First-principles data

We ran r2SCAN on r2SCAN+rVV10 geometries on a surface Co atom (bonded to 9 Co, and to Cl of the adsorbate; 0.1 Å above the adsorbate-free surface's top heavy atom; one of 5 alike) beside the adsorbed product of the step AlCl3 → AlCl2* + Cl* on bare Co(0001) slab (at a coverage of 1.19/nm²) (remark: the product may have lower forms) and found that its ground-state partial charge on Co from Bader analysis is 0.10 e, its Bader charge of Co with the core hole (hole charge included) is -0.01 e, its ground-state local spin moment of Co is 1.89 Bohr magnetons and its local spin magnetic moment on Co in the core-hole state is 0.52 Bohr magnetons.

We ran PBE0-D3(BJ)//ωB97X-D3(BJ) on gaseous Y(iPr-fmd)3 (name: tris(N,N'-diisopropylformamidinato)yttrium) (remark: not checked against measurements) and found that its first vertical ionization energy is 6.84 eV and its adiabatic ionization energy is 6.66 eV.

When the CH3C/Rh(100) adsorption system is calculated with rev-vdW-DF2 (remark: this method missed its lab check), the formation energy relative to CH4(g) and H2(g) is 0.75 eV.

When Ga on Zn's site next to a vacancy of O in wurtzite ZnO (space group P63mc) (net spin 0 μB at charge +3 and 1 μB at charge +2, in a metastable form at charge +3) is calculated with DFT-HSE06 (remark: one charge is never the lowest (negative U); the pair isn't bound at some charges), the transition level ε(2+/3+) measured from the VBM is 1.16 eV and the transition level ε(2+/3+) measured down from the CBM is 1.38 eV.

We ran DFT-HSE06 on interstitial vanadium in zinc-blende SiGe (space group F-43m, #216) (an ordered alloy, charge 0, spin 1/2, about C3v symmetry, nucleus: Si with 4 Ge at 2.40 Å, 8.21 Å from the atom with the most spin, mean of 6 alike) (remark: the ground state is unsure) and found that its Voronoi spin population of the atom is -0.003 electrons, its PAW-sphere s spin population of the atom is -0.001 electrons and its p contribution to the site's PAW-sphere spin magnetisation is -0.001 electrons.

When the reaction O-SiMe2Cl* + O3 → O-SiMeCl(OOOMe)* (oxidant's insertion; following O-H* + SiMe2Cl2 → O-SiMe2Cl* + HCl; the grafted Si is bonded to one O of the surface) on α-cristobalite SiO2(101) with 4.9 single silanols per nm² (1.63 nm² cell) is calculated with transition-state theory on HSE06-D3(BJ)//r2SCAN+rVV10 (remark: not checked against measurements; one determinant describes ozone poorly), the log10 of the reaction rate per free site in s⁻¹ from the gas at 1 Torr and 100 °C is -14.5, the log10 of the reaction rate per free site in s⁻¹ from the gas at 1 Torr and 200 °C is -11.2, the log10 of the reaction rate per free site in s⁻¹ from the gas at 1 Torr and 300 °C is -9.0 and the log10 of the reaction rate per free site in s⁻¹ from the gas at 1 Torr and 400 °C is -7.4.

When a Ga atom (with a share of the trapped electrons; neighbours O at 1.92, 1.92 and 1.99 Å; nearest metal Zn at 2.44 Å; 1.73 Å from the defect) at an O vacancy holding one H (charge -1; as H on metal; the missing O was bonded to 2 In and 1 Ga; nearest metals Zn at 1.6 Å, Ga at 1.7 Å, In at 2.3 Å, In at 2.5 Å and In at 3.7 Å) in amorphous phase of In-Ga-Zn-O with 1:2:1 cation stoichiometry is calculated with DFT-r2SCAN (remark: a learned potential made the glass; metals trap two of the electrons, and in HSE06 such forms are almost never as stable as charge +1), the increase in s-electron count within the atomic sphere relative to the same atom without the defect is 0.14.

We ran rev-vdW-DF2 on an ordered monolayer of the thiol C12H23F3S (R-SH → RS* + ½ H2, R = 12,12,12-trifluorododecyl) on uncoated RuAl(110) substrate (remark: not checked against measurements; r2SCAN+rVV10's magnetism here may be an artefact; a small difference, which magnifies errors) and found that its incremental reaction energy per added molecule (3.19 → 3.99 nm⁻², negative if exothermic) is -3.7 eV.

We ran r2SCAN on r2SCAN+rVV10 geometries on a Mo atom (in F4Mo; bonded to 4 F, and to 2 O of the surface) of reacted MoF6 (split into F4MoO (with O from the slab, on O and Ti) and 2 × F (on Ti)) on bare (110)-oriented surface of rutile-structured TiO2 (at a coverage of 0.87/nm²) (remark: other products may be lower) and found that its ground-state partial charge on Mo from Bader analysis is 2.96 e.

We ran rev-vdW-DF2 on the reaction Ir(hfac)(CO)2(g) + 15/2 N2O(g) → Ir(s) + 5/2 CF2O(g) + 9/2 CO2(g) + 15/2 N2(g) + HF(g) (hfac: hexafluoroacetylacetonate) (remark: this method missed its lab check, putting depositions too far uphill) and found that its electronic reaction energy ΔEr is -18.61 eV, its reaction free energy ΔG(T = 200 °C, pi = 1 bar for each gas) is -24.11 eV, its reaction free energy ΔG(T = 300 °C, pi = 1 bar for each gas) is -25.16 eV and its reaction free energy ΔG(T = 400 °C, pi = 1 bar for each gas) is -26.22 eV.

We ran optB88-vdW//rev-vdW-DF2 on CH3OH adsorbed on Mo(110) precovered with 1.1 PhMe per nm² (slab area 1.75 × 10⁻¹⁴ cm² per cell) (remark: the same calculation in rev-vdW-DF2 missed its lab check on clean surfaces) and found that its energy of adsorption (negative = exothermic) is -0.79 eV.

We ran HSE06 on r2SCAN geometries on As_Ga at the perfect screw dislocation in gallium phosphide GaP (space group F-43m, #216) (Burgers vector 1/2⟨110⟩, line along ⟨110⟩, core structure: glide set, reconstructed with a double period, one defect per 15.4 Å of line) (remark: not checked against measurements) and found that its ε(0/-1) − E_VBM in the bulk is 2.19 eV.

When gaseous Co(SiH3)(CO)3 (name: tricarbonyl(silyl)cobalt) is calculated with binary-encounter-Bethe (BEB) theory on G0W0 levels//ωB97X-D3(BJ) (remark: not checked against measurements), the total electron-impact ionization cross section at 70 eV is 16.6 Å², the total electron-impact ionization cross section at 100 eV is 16.9 Å², the total electron-impact ionization cross section at 200 eV is 14.7 Å², the total electron-impact ionization cross section at 500 eV is 9.39 Å² and the total electron-impact ionization cross section at 1000 eV is 5.90 Å².

We ran PBEsol ΔSCF on r2SCAN+rVV10 geometries on a surface Ta atom (bonded to 5 N, and to Si of the adsorbate; 0.6 Å below the adsorbate-free surface's top heavy atom) beside intact adsorbed SiCl4 on uncovered, distorted (100) face of TaN in its cubic phase (at a coverage of 0.65/nm²) (remark: its lab check passed, but had no case like this; the thin slab distorts; the surface is metastable, as it has a lower form; partly dissociated, with a bond stretched by over 18%; the slab is probably too thin, so it may be 0.4 eV off; its calibration, in a metal, may not carry over; at best metastable, as a reacted form is lower) and found that its Ta 4f7/2 core-level binding energy (CLBE, Fermi-level reference, aligned to one measured peak) is 23.69 eV.

When an added B atom (bonded to 1 O at 1.36 Å and 2 Si at 2.05 Å; 1.0 Å into the Si from the Si/SiO2 interface at the channel's upper face) at a Si dangling bond (backed by two Si and one O) with B in place of the Si (charge 0; 1.0 Å into the Si from the Si/SiO2 interface at the channel's upper face) in a stack of HfO2/SiO2 on a (001)-oriented silicon substrate is calculated with DFT-HSE06 (remark: one small model of the interface), the ground-state intrinsic atomic orbital (IAO) charge on the boron atom is 0.03 e.

When the post-reaction complex of the ligand exchange HfCl4 + Ga(CH3)3 → Hf(CH3)Cl3 + Ga(CH3)2Cl in the gas phase (calculated as a singlet) is calculated with ωB97X-D3(BJ), the hafnium–chlorine distance for the bond that the reaction cleaves is 2.55 Å, the Hf-Cl MBO (bond broken on reaction) is 0.60, the gallium–carbon distance for the bond that the reaction cleaves is 4.32 Å, the Ga-C MBO (bond broken on reaction) is 0.00, the r(Hf–C) for the bond made in the reaction is 2.17 Å and the Mayer bond order of the new Hf–C bond made by the reaction is 1.15.

When a C atom (in CHF2; bonded to H and 2 F, and to N of the surface) of reacted CF2 (turned into CHF2 (with H from the slab, on N)) on Si(100)-(2×1) slab with one NH2 at the same end of every dimer in a row and one H at the opposite end (at a coverage of 0.85/nm²) is calculated with PBEsol ΔSCF on r2SCAN+rVV10 geometries (remark: other products may be lower; less sure, as electrons probably drifted into a level that the hole pulls down), the C 1s binding energy (referenced to the vacuum level of the adsorbate-free surface, calibrated to one measured line) is 294.29 eV.

When an ordered monolayer of the sulfonic acid C12H26O3S (R-SO3H → RSO3* + H*, R = dodecyl, H* on a surface anion) on pristine (0001) surface of hexagonal La2O3 (areal density 4.99 nm⁻², 2-molecule supercell) is calculated with rev-vdW-DF2 (remark: this kind of calculation missed its lab check; includes a rearrangement of the surface), the monolayer thickness (top atom of the uncoated surface to top atom of the molecules, excluding H) is 14.3 Å.

When an individual magnesium atom on otherwise adsorbate-free W2N(001) with a tetragonal β-Mo2N-type lattice (before reaction with the surface) is calculated with DFT-PBEsol (remark: the same calculation in r2SCAN+rVV10 missed its lab check; the surface is metastable, as it has a lower form), the −E_ads, relative to the free atom (positive for stable adsorption) is 2.09 eV.

When the Si-H pair (Si(As)–H(i)) in c-BAs (charge 0, atom: As with 4 B at 2.04 to 2.07 Å, 2.9 Å from the defect) is calculated with r2SCAN ΔSCF (remark: such values missed their lab check; one k-point can split like atoms by about 0.3 eV), the As 3d core-electron binding energy shift (ΔCEBE) relative to the pristine lattice is 0.14 eV, the initial-state As 3d binding-energy shift with respect to the pristine crystal is 0.12 eV and the final-state term of the As 3d CLS (referenced to the defect-free bulk) is 0.02 eV.

We ran RPBE//rev-vdW-DF2 on the reaction Ru(C2H5)Cp(CO)2* → Ru(C2H5)(CO)2* + (Cp)* on Ru(10-15) precovered with 1.8 (Cp) per nm² (slab area 1.69 × 10⁻¹⁴ cm² per cell) (remark: the barrier may be far too high, as the path may not begin at the reactant's lowest pose; DFT didn't follow the whole path; it binds differently on the clean surface; the clean surface's value is doubtful) and found that its transition-state destabilisation relative to the clean surface, both energies referenced to the gas (positive = less stable) is 1.97 eV.

When a Ga atom (neighbours O at 1.80, 1.86 and 1.91 Å; H at 1.66 Å; nearest metal Ga at 2.95 Å; 1.6 Å from the defect) at an O vacancy holding one H (charge +1; as H on metal; the missing O was bonded to 3 Ga; nearest metals Ga at 1.6 Å, Ga at 1.9 Å, Ga at 3.0 Å, Ga at 3.2 Å and Ga at 3.6 Å) in amorphous gallium-zinc oxide (5:1 Ga:Zn) is calculated with r2SCAN ΔSCF (remark: not checked against measurements; a learned potential made the glass; includes a lasting rearrangement of the glass; without the cell's charged background, about 0.2 eV higher per unit of positive charge), the XPS chemical shift ΔEb of the Ga 2p level relative to its mean in the defect-free film is 0.52 eV.

When the reaction AlCl3* → AlCl2* + Cl* on Al-terminated Al3Ti(110) precovered with 8.6 CH3 per nm² (slab area 1.4 × 10⁻¹⁴ cm² per cell) is calculated with r2SCAN+rVV10//rev-vdW-DF2 (remark: the same calculation in rev-vdW-DF2 missed its lab check on clean surfaces' barriers; the surface itself rearranges; the layer rearranges into a lower form than its reference; an adsorbed state may be short-lived; the layer has a lower arrangement that the search missed; the barrier may be far too high, as the path may not begin at the reactant's lowest pose; counts from the reactant's rearranged layer; the top may be too high, as its layer is in a higher form than the reactant's; the layer is metastable; only an estimate, as no saddle converged), the energy barrier for the surface reaction from the adsorbed initial state is 1.91 eV.

We ran HSE06 on r2SCAN geometries on a Ga atom (neighbours O at 1.81, 1.84, 1.87 and 1.90 Å; nearest metal Zn at 3.18 Å; 4.14 Å from the defect) at an O vacancy holding one H (charge 0; as H on metal; the missing O was bonded to 4 In; nearest metals In at 2.2 Å, In at 2.3 Å, In at 2.6 Å, In at 2.7 Å and Ga at 3.6 Å) in amorphous InGaZnO4 with a low mass density of 5.53 g cm⁻³ (remark: a learned potential made the glass; this form is never the stable one in HSE06) and found that its integrated s spin density within the atom's PAW sphere is 0.004 electrons, its p spin population ρp inside the atom's PAW sphere is 0.005 electrons and its net spin of d character in the atom's projector augmented-wave sphere is 0.001 electrons.